Computed values

DFT-PBE run on Nb₃NiB₄ in Pmmm finished: mass per unit volume = 7.47 g/cm³, energy above the convex hull of competing phases = 29 meV atom⁻¹, E_coh = 7.03 eV atom⁻¹, DOS at E_F = 0.50 per eV per atom
DFT-PBE run on V5B4S4 in Imm2 finished: mass per unit volume = 4.73 g/cm³, E_coh = 5.75 eV atom⁻¹, DOS at E_F = 0.44 per eV per atom
r2SCAN+rVV10 run on IrSiS₃ in R3̄ finished: mass per unit volume = 5.70 g/cm³, energy above the convex hull of competing phases = 148 meV atom⁻¹, E_coh = 4.84 eV atom⁻¹
DFT-r2SCAN run on K2GeTeO6 in R3 finished: mass per unit volume = 4.37 g/cm³, energy above the convex hull of competing phases = -11 meV atom⁻¹, E_coh = 4.14 eV atom⁻¹
r2SCAN+rVV10 run on Ge₂Sb₂Te₅ in P3m1 finished: mass per unit volume = 6.28 g/cm³, energy above the convex hull of competing phases = 10 meV atom⁻¹, E_coh = 3.00 eV atom⁻¹; vs measured: Ge2Sb2Te5 (phase not stated): density = 6.15 g/cm³ (approximate)
r2SCAN+U run on NiFeO(AsO4) in Imma finished: mass per unit volume = 4.71 g/cm³, energy above the convex hull of competing phases = 48 meV atom⁻¹
DFT-r2SCAN run on TlAg₃O₃ in Pbcm finished: mass per unit volume = 8.54 g/cm³, energy above the convex hull of competing phases = 23 meV atom⁻¹, E_coh = 3.10 eV atom⁻¹, DOS at E_F = 0.13 per eV per atom
DFT-r2SCAN run on LiScS₂ in R3̄m finished: mass per unit volume = 2.69 g/cm³, energy above the convex hull of competing phases = -84 meV atom⁻¹, E_coh = 4.90 eV atom⁻¹
DFT-PBE run on AcPo in Fm3̄m finished: mass per unit volume = 8.96 g/cm³, E_coh = 4.21 eV atom⁻¹, DOS at E_F = 0.73 per eV per atom
r2SCAN+rVV10 run on FeTaO4 in I41md finished: mass per unit volume = 7.57 g/cm³, energy above the convex hull of competing phases = 17 meV atom⁻¹, E_coh = 6.64 eV atom⁻¹
DFT-r2SCAN run on SrMg₂Hf₃N₆ in C2/m finished: mass per unit volume = 8.39 g/cm³, energy above the convex hull of competing phases = 109 meV atom⁻¹, E_coh = 5.97 eV atom⁻¹
DFT-r2SCAN run on CsCuF₃ in Cmcm finished: mass per unit volume = 4.72 g/cm³, energy above the convex hull of competing phases = 59 meV atom⁻¹, E_coh = 3.74 eV atom⁻¹